First-principles data

We ran MS1 on Cl_Se (6-fold site) in Sc₆YSe₈ (space group I4/mmm, no. 139) (1 in 16) (remark: doubtful: the cell isn't fully relaxed) and found that its DOS within ~0.4 eV of E_F is 0.403 states/eV per atom. We ran r2SCAN on ordered Si₀.₅Sn₀.₅ (space group Cm, no. 8) and found that its DOS within ~0.4 eV of E_F is 0.065 states/eV per atom. When BiSc₄Te₂S (space group Pmmm, no. 47) is calculated with OFR2, the DOS within ~0.4 eV of E_F is 0.624 states/eV per atom. We ran r2SCAN on Co₉Ir₂Ru (space group P6̄m2, no. 187) and found that its DOS within ~0.4 eV of E_F is 0.930 states/eV per atom, its spin polarisation in the vicinity of the Fermi level is -36.27 % and its maximum local spin moment is 1.921 Bohr magnetons. We ran PBEsol on Au_Ni (6-fold site) in AlNiHf (space group P6̄2m, no. 189) (1 in 9) and found that its DOS within ~0.4 eV of E_F is 0.471 states/eV per atom. We ran HISS on neutral Vac_Al (site 1 of 3) in Al₅Ti (space group Cmmm, no. 65) (36-atom cell) and found that its DOS within ~0.4 eV of E_F is 0.451 states/eV per atom. We ran r2SCAN+D3(BJ)-ATM on neutral Vac_Al in AlZn₇ (space group P6̄m2, no. 187) (48-atom cell) and found that its DOS within ~0.4 eV of E_F is 0.201 states/eV per atom. We ran HSE06 on Ge substituting for Si in Co7Si (space group Fm-3m) (1 in 4) and found that its DOS within ~0.4 eV of E_F is 0.258 states/eV per atom, its spin polarisation in the vicinity of the Fermi level is 4.87 %, its net μ_spin per cell is 45.6 Bohr magnetons and its maximum local spin moment is 1.742 Bohr magnetons.